According to HISS, Co6GaAl5 (Cmmm) (+1% biaxial strain in the (001) plane, other dimensions held) has a density of states within about 0.4 eV of the Fermi energy of 0.247 states/eV per atom.
At the SCAN+rVV10 level, Ge3Si4C3 (R3m, No. 160) (remark: doubtful) shows a density of states within about 0.2 eV of the Fermi energy of 0.126 states/eV per atom.
Measurements on SiC (α, P63mc) find a hole mass of 1 m_e (weighted average). According to DFT-r2SCAN, SiC (P3m1, No. 156) has an orientationally averaged effective hole mass (harmonic average) of 0.548 m₀ and a median optical transition energy of 8.005 eV.
At the HSE06@PBE level, Ag6AsPS6 (R3, No. 146) (P = 0.5 GPa) shows a calculated minimum direct band gap of 2.460 eV.
At the DFT-PBEsol level, RbDyO2 (R-3m) shows a net magnetization of 1.25 μ_B/atom.
According to DFT-r2SCAN, CsRbCd2Bi2 (P4mm) (remark: without LO-TO splitting) has an ω_max(Γ) of 123 cm-1.
According to DFT-r2SCAN, MgC2 (P42/mnm, No. 136) ((100)-plane biaxial strain: +1.5%) has an electron effective mass m* of 0.43 m₀.
According to DFT-PBEsol, Ti5Pb3 (Cmmm, No. 65) has a calculated band-gap energy of 0.00 eV.
At the DFT-r2SCAN level, Ti3Ga (Cmcm, No. 63) (constrained to the Ti3Pb lattice) (remark: doubtful: the average over energy may be far from the value at the Fermi level itself, and can even change the other way) shows a density of states within about 0.2 eV of the Fermi energy of 0.927 states/eV per atom.
According to DFT-PBEsol, Cd6TeSe5 (P1, No. 1) has an E_form of -0.45 eV per atom.
At the DFT-PBEsol level, Y6As2Sb3Bi (C2/m, No. 12) shows a density of states within about 0.4 eV of the Fermi energy of 0.165 states/eV per atom.
According to PBEsol+DMFT, RhPt4Ag3 (P3m1, No. 156) has a largest persistent d-electron local moment in the paramagnet of 0.314 μ_B, a largest unscreened (instantaneous) d-shell local moment of 1.302 μ_B and a mass enhancement m*/m of 1.121.
At the DFT-PBEsol level, HfZr4Ag (P4/mmm, No. 123) (remark: without LO-TO splitting) shows an ω_max(Γ) of 186 cm-1.
According to DFT-HSE06, RbLiPb2S3 (Cm, No. 8) has an E_form of -0.85 eV per atom.
At the rVV10 level, C7H8S (P21, No. 4) ((010)-plane biaxial strain: +3.6%) shows an electron effective mass m* of 1.37 m₀.
At the DFT (LDA) level, AsFI2 (Cm, No. 8) (remark: doubtful) shows an electron effective mass m* of 0.29 m₀.